r2SCAN-L run on NaAgCdS₂ [P3m1] finished: ΔH_f = -0.74 eV/atom
DFT-r2SCAN run on Ru2Pt3 [R-3m] finished: density of states N(E) averaged over approximately E_F ± 0.4 eV = 1.010 states/eV per atom
PET-OMAD-S (machine-learned potential) run on LaScPd2InGa [P2/c], 2 + 2 superlattice finished: G_VRH = 17.67 GPa, aggregate Young's modulus Y (VRH) = 49.51 GPa, Poisson's ratio ν_H in the Hill approximation = 0.401, longitudinal sound speed in the polycrystalline material = 3.696 km s⁻¹, transverse elastic wave velocity in the polycrystal = 1.504 km s⁻¹, θ_D from elastic constants = 185.0 K
optB86b-vdW+SOC run on FeNi₂W [P4/mmm] finished: density of states N(E) averaged over approximately E_F ± 0.4 eV = 0.772 states/eV per atom
MS2 run on Y₂MnRh₂ [Immm] finished: net spin moment = 0.88 μ_B/atom
HISS run on CaLaCu₂Si₂Ge₂ [Cm], (2,2) superlattice finished: density of states N(E) averaged over approximately E_F ± 0.4 eV = 0.219 states/eV per atom
SevenNet-l3i5 (machine-learned potential) run on Nb₂NiRu [P4/mmm], (1,1) superlattice finished: G_VRH = 26.43 GPa, aggregate Young's modulus Y (VRH) = 76.07 GPa, elastic stiffness coefficient c11 = 238.1 GPa, elastic stiffness coefficient c12 = 170.0 GPa, elastic stiffness coefficient c13 = 208.4 GPa, elastic stiffness coefficient c33 = 276.1 GPa
DFT (LDA) run on V₃Cr₃Sn₂ [R32], (1,1) superlattice finished: calculated E_gap = 0.00 eV
DFT (LDA) run on Ba₂ZrNbO₆ [Pmma], (2,2) superlattice finished: calculated E_gap = 0.00 eV
optB88-vdW run on CrV₂C [Cmcm] finished: density of states N(E) averaged over approximately E_F ± 0.4 eV = 0.713 states/eV per atom
SevenNet-0 (machine-learned potential) run on BaNiPdGa [P2/m], (1,1) superlattice finished: ΔH_f = -0.50 eV/atom
SevenNet-0 (machine-learned potential) run on Er₂BiSe [R-3m] finished: elastic stiffness coefficient c44 = 42.40 GPa, ω_max(Γ) of the simulation cell = 151.8 1/cm, Poisson's ratio ν_H in the Hill approximation = 0.361, longitudinal sound speed in the polycrystalline material = 3.338 km s⁻¹, transverse elastic wave velocity in the polycrystal = 1.558 km s⁻¹, θ_D from elastic constants = 174.4 K
SevenNet-0+D3(BJ) (machine-learned potential) run on HfTiZr2S2Se6 [Pm], 1 + 1 superlattice finished: mean atomic volume = 22.7 Å³/atom
PET-OMat-S (machine-learned potential) run on GdYIn₂Al₄ [P4/mmm], (1,1) superlattice finished: mean atomic volume = 21.4 Å³/atom
DFT-PBEsol run on MnVFeSi [Pmm2], 4 + 4 superlattice (remark: doubtful) finished: density = 6.902 g cm⁻³, avg. NN distance r_NN = 2.441 angstrom, a = 4.003 angstrom, b = 4.008 angstrom, unit cell dimension c = 11.38 angstrom, average distance d_avg from Mn to the 8 nearest atoms = 2.462 angstrom
DFT-HSE06 run on ZnSiSbAs [Pc], (2,2) superlattice finished: mean atomic volume = 24.4 Å³/atom
WC run on Na2SrCaSb2 [P-4m2], 1 + 1 superlattice finished: ΔH_f = -0.78 eV/atom
DFT-HSE06 run on Ta4VW [Pmmm], 2 + 2 superlattice finished: calculated E_gap = 0.00 eV
r2SCAN+D3(BJ) run on TaNbS₄ [P-3m1], (1,1) superlattice finished: density of states N(E) averaged over approximately E_F ± 0.4 eV = 0.489 states/eV per atom
SOGGA run on Na₂GeO₃ [Cmc2₁] finished: average electron effective mass = 0.42 m_e
DFT-PBEsol run on Mn₂Ir₅Rh₅ [Pmma], (2,2) superlattice finished: net spin moment = 0.31 μ_B/atom
BEEF-vdW run on Mo₂RhCo [P4/mmm] finished: density of states N(E) averaged over approximately E_F ± 0.4 eV = 0.822 states/eV per atom
DFT-PBEsol run on Au₄In₄BiSb [P-3m1], (1,1) superlattice finished: ΔH_f = -0.12 eV/atom
SevenNet-0 (machine-learned potential) run on Al₆N₃P₂As [Pm] finished: ΔH_f = -0.73 eV/atom
DFT-HSE06 run on BaSrCd₂Bi₂H₂ [P2₁/m], (2,2) superlattice (remark: doubtful) finished: imaginary part of the refractive index at 589 nm = 0.678
WC run on Mg₂Zn₂Cd₂S₄TeSe [Cm], (2,2) superlattice (remark: doubtful: it includes the strain energy of another functional's geometry) finished: ΔH_f = -0.87 eV/atom
SevenNet-l3i5 (machine-learned potential) run on Eu₄Bi₂O [I4/mmm] finished: mean atomic volume = 30.0 Å³/atom
rVV10 run on MoFeIr₂ [P4/mmm] finished: density of states N(E) averaged over approximately E_F ± 0.4 eV = 0.843 states/eV per atom
OFR2 run on YPtSiGe [C2/m], (2,2) superlattice (remark: doubtful: it includes the strain energy of another functional's geometry) finished: ΔH_f = -0.92 eV/atom
DFT-PBEsol run on MnP-type IrSi finished: ΔH_f = -0.73 eV/atom [experiment: formation enthalpy = -134 kJ/mol (298 K)]
DFT-PBEsol run on Co₄Ni₄N [Pmm2], (2,2) superlattice finished: mean atomic volume = 10.0 Å³/atom
DFT-r2SCAN run on Pt₅Ru [Cmmm] finished: ΔH_f = 0.02 eV/atom